Simulation summary

compound	case	method	remark	result
perovskite-phase KTaO3	(001) film at -3% biaxial strain, space group I4cm, pseudocubic axes a ≤ b, single domain at 0 K and fixed strain	DFT (LDA)	the same calculation in r2SCAN+rVV10 missed its lab check; functionals give different space groups; the cell is polar, so this may be a frozen ferroelectric's response; the soft mode is very sensitive to the pseudopotentials	permittivity between fields of ±1 MV/cm (normal to the film) 25.1; polarization induced by 1 MV/cm (normal to the film, in the stiffer sense) 2.04 μC/cm²; energy density stored at 1 MV/cm (normal to the film, in the stiffer sense) 0.98 J/cm³
perovskite cell of 8 SrTiO3 units with 1 of its titanium atoms replaced by cerium	stress-free, space group R3, pseudocubic axes a ≤ b ≤ c, single domain at 0 K and fixed strain	r2SCAN+rVV10 with PBEsol's Born charges and ε∞	this method missed its lab check; the cell is polar, so this may be a frozen ferroelectric's response; omits the quantum motion that keeps real SrTiO3 non-polar	permittivity between fields of ±1 MV/cm (along c) 55.3; polarization induced by 1 MV/cm (along c, in the stiffer sense) 3.88 μC/cm²; energy density stored at 1 MV/cm (along c, in the stiffer sense) 1.87 J/cm³; polarization induced by 1 MV/cm (along c, in the softer sense) 5.74 μC/cm²; energy density stored at 1 MV/cm (along c, in the softer sense) 3.11 J/cm³